Computed values

[a collision-limit estimate on r²SCAN-D4//PBE0-D3(BJ)] the gas-phase reaction Ir(allyl)(cod) → Ir(allyl) + cod, cod: 1,5-cyclooctadiene (remark: not checked against measurements): log10 k∞ (s⁻¹), upper bound, 200 °C = -23.7, log10 k∞ (s⁻¹), upper bound, 300 °C = -16.0, log10 k∞ (s⁻¹), upper bound, 400 °C = -10.7
[HSE06 ΔSCF] amorphous Al₂O₃ layer on a bixbyite-structured In₂O₃(001) substrate, Al atom (bonded to 4 O at 1.76 to 1.85 Å; 4.3 Å into the amorphous Al2O3 from the interface) in a stack (remark: atoms' shifts narrowly missed their lab check; one small model of the interface; the frozen core made Al's shifts 12% off in test molecules): ΔBE(Al 2p) vs. the amorphous Al₂O₃ interior mean = 0.39 eV
[RPBE] 3-atom Rh cluster on bare NiSi(010), in the setting Pnma, whose b is the shortest axis, lowest form found, including any reaction with the surface (remark: the same calculation in r2SCAN+rVV10 missed its lab check; may include a change of the surface itself; it reacts with the surface, and a lower structure may well be missing; the thin slab distorts; the surface is metastable, as it has a lower form): per-atom dissociation energy of the supported cluster into isolated adatoms = 0.02 eV, formation energy per atom relative to the bulk metal = -1.06 eV, mean adsorption energy per atom relative to free atoms (positive = exothermic) = 6.05 eV
[r²SCAN+rVV10//rev-vdW-DF2] W(CH3C(CH2)(CH3)N)((CH3)3CN)(N(CH3)2)2 adsorbed on W(110) (remark: the same calculation in rev-vdW-DF2 missed its lab check): ΔEf [W(s), CH₄(g), NH₃(g), H₂(g) reference] = 6.49 eV
[ωB97M-V/C-PCM//B3LYP-D4] OH⁻-induced splitting of Hf(OH)₂F-OHf(OH)₃ (HfO₂ model cluster) at its Hf–O bond under aqueous conditions, 3 further explicit waters, etchant at 1 mol/L, hydrolysis (remark: this method missed its lab check; includes the metal's uptake of water; the metal may hold too few waters; forms with a further bridge, which can be much lower, were left out): ΔGRC relative to isolated reactants (T = 25 °C) = -230.1 kJ mol⁻¹, transition-state Gibbs energy with respect to the separated reactants (Hf–O scission, 25 °C) = -167.3 kJ mol⁻¹, Gibbs free energy of the product complex relative to the separated reactants at 25 °C = -167.2 kJ mol⁻¹
[TASK on r²SCAN geometries] InGaZnO₄ in the R3m structure with 25% Lu occupancy of the Ga positions (dopant density 3.1×10²¹ cm⁻³), crystal with Ga and Zn in separate layers, periodic array of neutral dopants, at the undoped r2SCAN lattice, no spin-orbit coupling (remark: not checked against measurements): dopant scattering strength for electrons 2.69 eV from the band edge at scattering vector 1.12 Å⁻¹, as rms matrix element times cell volume = 66 eV Å³
[rev-vdW-DF2] reaction Rh(acac)3(g) + 9 Zn(C2H5)2(g) → Rh(s) + 9 Zn(g) + 45/2 C2H4(g) + 6 CO(g) + 21/2 H2(g), acac: acetylacetonate (remark: this method missed its lab check, putting depositions too far uphill): ΔE_elec of reaction = 28.98 eV, free energy of reaction, ΔGr, at 200 °C and a partial pressure of 1 bar for each gas = 1.02 eV, free energy of reaction, ΔGr, at 300 °C and a partial pressure of 1 bar for each gas = -4.04 eV, free energy of reaction, ΔGr, at 400 °C and a partial pressure of 1 bar for each gas = -9.07 eV
[rev-vdW-DF2] CN adsorbed on Al-terminated RuAl(100): minimum adsorbate–surface C–Al distance = 1.98 Å, carbon–nitrogen bond length in the adsorbate = 1.17 Å
[r²SCAN with semicore states] non-crystalline In-Zn oxide of metal composition In:Zn = 1:5, O atom (bonded to 2 In and 2 Zn at 1.97 to 2.23 Å), defect-free, quenched sample 1 (remark: such values missed their lab check; a learned potential made the glass): ¹⁷O NMR quadrupolar coupling parameter C_Q = -1.65 MHz
[LAK on r²SCAN geometries] non-crystalline In–Ga–Zn oxide with [In]:[Ga]:[Zn] = 3:2:1, O atom (bonded to 2 Ga and 1 Zn; 3.55 Å from the defect) at interstitial H (charge -1; as a hydroxyl; nearest metals Ga at 2.4 Å, Zn at 2.6 Å, In at 2.7 Å, Ga at 2.8 Å and In at 2.9 Å) (remark: such values missed their lab check; a learned potential made the glass; it may ionize in a larger cell; metals trap two of the electrons, and in HSE06 such forms are almost never as stable as charge +1): ¹⁷O NMR quadrupolar coupling parameter C_Q = 3.85 MHz
[optB88-vdW//rev-vdW-DF2] decomposition of surface-bound CH₂CHCHCH to surface-bound CHCHCHCH and hydrogen adatom on Ru(0001) (remark: the same calculation in rev-vdW-DF2 missed its lab check): forward activation barrier from the adsorbed reactant = 0.48 eV
[RPBE on r²SCAN+rVV10 geometries] one Ag atom on free-standing monolayer 1H-MoSe2 with a vacancy of one Mo and all its six Se neighbours (remark: the same calculation in r2SCAN+rVV10 missed its lab check; the empty opening is metastable): Eb at the lowest-energy site, relative to the free atom (positive = bound) = 3.30 eV, ΔE_min (ref. adatom on pristine sheet) = -3.14 eV
[RPBE//r²SCAN+rVV10] uncovered monoclinic HfO₂(1̄11), reaction ZrCl4 → ZrCl3* + Cl* (dissociative adsorption), 1.31 nm² cell (remark: r2SCAN+rVV10 missed its lab check on barriers): Ea from the adsorbed state = 0.50 eV, ETS − E(separated reactants) = -0.55 eV, backward reaction barrier = 0.19 eV
[ωB97M-V without VV10//ωB97X-D3(BJ)] gaseous SnMe(OH)2, name: dihydroxo(methyl)tin: net dipole moment = 1.76 D
[r2SCAN] Al-site Mn at the symmetric tilt grain boundary with (112) boundary plane and [11̄0] tilt axis in θ-CuAl₂, substituting for Al 1.1 Å from the boundary plane, one solute atom per 0.83 nm² (remark: not checked against measurements): E_seg vs. substitutional solute in bulk CuAl₂ (E_seg < 0: segregation favored) = -0.37 eV
[DLPNO-CCSD(T)/CBS//B3LYP-D4 plus ωB97M-V/SMD solvation with no outer waters and a literature proton hydration energy] aqueous equilibrium [MoO2(C2O4)(OH)(H2O)]⁻ ⇌ [MoO3(C2O4)]²⁻ + H2O + H⁺, ligand, in any protonation state: oxalate (remark: the same calculation in ωB97M-V/SMD missed its lab check; the method's mean absolute error on like measurements is 4.4 log units): ionisation constant pKa at 25 °C = 4.4
[RPBE ΔSCF on r²SCAN+rVV10 geometries] bare TiSi₂ (001) substrate (C54 phase), N atom (in C2H6N; bonded to 2 C, and to Ti of the surface; one of 2 alike) of reacted Sn(NMe2)4 (split into C2H6NSn (on Si and Ti), 2 × C2H6N (on Ti) and C2H6N (on Si)), coverage 0.64 per nm² (remark: not checked against measurements; the thin slab distorts; the surface is metastable, as it has a lower form; other products may be lower): N 1s binding energy shift with respect to N bound to 2 C and one Sn in gas-phase TDMASn after adding the work function of the adsorbate-free surface = -1.78 eV
[r²SCAN+rVV10] (111)-oriented bixbyite In₂O₃ fluorinated to 3.4 bridging F per nm² and then covered with 1.1 adsorbed HF per nm², 1.78 nm² cell (remark: a rebuilt layer, which a real surface needn't reach): initial mean Bader charge of surface In later bonded to 1 added F = 1.93 e, average Bader charge on surface In atoms with 1 added F, after surface modification = 2.00 e, mean bond length before surface modification of the In–F and In–O backbonds that stay unbroken (surface In that binds 1 of the added F atoms) = 2.209 Å, mean bond length of the unbroken In–F and In–O backbonds after surface modification (surface In bound to 1 of the added F atoms) = 2.184 Å
[scalar-relativistic ωB97M-V] an isolated pair of neutral Ag and In atoms, lowest electronic state found, relative to the separate atoms (remark: not checked against measurements): two-body interaction energy at 0.8 Å separation = 640.9 eV, two-body interaction energy at 0.9 Å separation = 404.1 eV, two-body interaction energy at 1 Å separation = 261.2 eV, two-body interaction energy at 1.1 Å separation = 171.3 eV, two-body interaction energy at 1.2 Å separation = 112.8 eV, two-body interaction energy at 1.3 Å separation = 73.56 eV
[PBE0-D3(BJ)] gas-phase reaction Hf(OMe)4(OH2) → Hf(OMe)4 + H2O (remark: not checked against measurements): bond dissociation energy at 298 K (as an enthalpy) = 39.4 kJ mol⁻¹, entropy of reaction at 298 K and 1 bar = 134 J/(mol K)
[r²SCAN+rVV10] Gd–Si co-doped polar o-phase ZrO₂ (Pca2_1) with Gd on 12.5% and Si on 6.25% of cation sites, compensated by vacancies on 3.12% of O sites, stress-free, one quasi-random Zr26Gd4Si2O62 cell, single domain, axis 1 the long one and 3 along the polarization as counted from fluorite (remark: not checked against measurements; the polar phase is strongly distorted): stiffness coefficient C44 = 58 GPa, stiffness coefficient C55 = 58 GPa, stiffness coefficient C66 = 84 GPa
[r²SCAN on r²SCAN+rVV10 geometries] bare (110) face of NiAl, S atom (in OS; bonded to O, and to Ni and Al of the surface) of reacted SOCl2 (split into OS (on Al and Ni) and 2 × Cl (on Al and Ni)), coverage 1.08 per nm² (remark: other products may be lower): ground-state q_Bader(S) = 0.00 e, atoms-in-molecules (AIM) charge on S with the core vacancy present and its charge counted = -0.03 e, screening electrons gained by the adsorbate with the core hole (Bader count, which overstates charge transfer) = 0.77
[rev-vdW-DF2//r²SCAN+rVV10] uncovered monoclinic ZrO₂ (1̄11), etch step CF4(g) → CF3 (on 1 O) + F (on 1 Zr) (CF4 breaking its C-F bond), 1.33 nm² cell (remark: not checked against measurements): Ea from the adsorbed state = 1.90 eV, ETS − E_separated reactants = 1.65 eV, backward reaction barrier = 3.54 eV, Ea,overall (largest rise from any state to a later one) = 1.90 eV
[PBEsol on r²SCAN+rVV10 geometries] superlattice built from repeated rutile TiO₂/HfO₂ (100) bilayers, 3 and 3 cation planes in turn, stress-free, space group P2, the ideal rutile cell's axes (remark: not checked against measurements): average Born effective charge of Ti along the a axis = 4.96 e, bb component of the Born effective charge tensor averaged over Ti sites = 6.03 e, mean Born effective charge Z*cc of Ti = 6.24 e, average Born effective charge of Hf along the a axis = 6.36 e, bb component of the Born effective charge tensor averaged over Hf sites = 5.48 e, mean Born effective charge Z*cc of Hf = 6.22 e
[r²SCAN+rVV10] amorphous Al₂O₃ with 7.2 OH/nm², WCl5 adsorbed on a full inhibitor layer of acetic acid (bound by AcOH + OH* → C2H3O2* + H2O; 5.4 per nm²), less one molecule per cell,, 1.11 nm² cell (remark: not checked against measurements; one patch of a glass that a learned potential made; the reference layer relaxed to a lower form; the slab has a lower form): adsorption energy of the intact molecule, negative when bound = -1.63 eV
[rev-vdW-DF2] ligand-elimination step Mo(CH₂CHCH₂)* + H* → Mo* + CH₃CHCH₂* on Mo(111) (remark: the saddle is only one stage's, and another may be higher; DFT didn't follow the whole path; the saddle is mainly another motion than the bond's breaking): Mo-C bond length in the transition state (breaking bond) = 2.44 Å, forming C-H bond distance at the TS = 1.10 Å, ν_imag of the transition state (magnitude, slab frozen) = 103 cm-1, net Bader charge of the adsorbate at the transition state = -0.35 e, zero-point energy contribution to the forward activation barrier = 0.09 eV
[HSE06 on r²SCAN geometries] amorphous InGaZnO₄, O atom (neighbours Ga at 1.91 Å (which has 4 O), Zn at 2.10 Å (4 O), In at 2.17 Å (4 O), Zn at 2.19 Å (4 O); 2.59 Å from the defect) at interstitial H (charge 0; as H on metal; nearest metals Zn at 1.8 Å, Zn at 2.7 Å, Ga at 3.0 Å, Ga at 3.3 Å and Ga at 3.3 Å) (remark: a learned potential made the glass; this form is never the stable one in HSE06): A_iso(¹⁷O) = -29.0 MHz, principal value of A(¹⁷O) with the smallest magnitude = -18.6 MHz, principal ¹⁷O hyperfine coupling constant of intermediate magnitude = -18.7 MHz, largest-magnitude principal component of the oxygen-17 hyperfine interaction = -49.8 MHz
[r²SCAN+rVV10] 5-layer stack of GaSe in AbbA CaaC AbbA CaaC AbbA stacking, sites lettered from the bottom, anions in capitals (remark: not checked against measurements): average electrostatic potential at the atoms of layer 2 relative to those of layer 1 (layers numbered from the bottom) = 26.5 mV, sheet density of electrons donated by layer 1 to layer 2 above = -0.76 ×10¹² cm⁻², average electrostatic potential at the atoms of layer 3 relative to those of layer 2 (layers numbered from the bottom) = -19.0 mV, sheet density of electrons donated by layer 2 to layer 3 above = 0.68 ×10¹² cm⁻², average electrostatic potential at the atoms of layer 4 relative to those of layer 3 (layers numbered from the bottom) = 19.0 mV, sheet density of electrons donated by layer 3 to layer 4 above = -0.68 ×10¹² cm⁻²
[PBE0-D3(BJ)//ωB97X-D3(BJ)] electron-impact ion-pair formation of Cr⁺ and F⁻ from gas-phase CrF (remark: not checked against measurements): reaction threshold energy from thermochemistry at 0 K = 8.60 eV
[PBE0-D3(BJ)//ωB97X-D3(BJ)] the gas-phase ion-pair formation e⁻ + GeHBr3 → GeHBr2⁺ + Br⁻ + e⁻ (remark: not checked against measurements): reaction threshold energy from thermochemistry at 0 K = 7.95 eV
[PBE0-D3(BJ)] the gas-phase reaction Pt(tfac)2 → Pt(tfac) + tfac, tfac: trifluoroacetylacetonato (remark: not checked against measurements): bond dissociation energy at 298 K (as an enthalpy) = 464.9 kJ mol⁻¹, entropy of reaction at 298 K and 1 bar = 244 J/(mol K)
[r²SCAN+rVV10] ZB ZnO containing 25% beryllium (cation basis), stress-free, one quasi-random Zn36Be12O48 cell (remark: not checked against measurements): relative energy with respect to the wurtzite phase = 12.4 meV per formula unit